Simulation summary

## Mg4O7Zn3 (space group R3m)
r2SCAN results
density: 5.077 g/cm³
mean distance to the nearest neighbour: 2.107 Å
lattice constant a: 2.993 Å
lattice constant c: 51.26 Å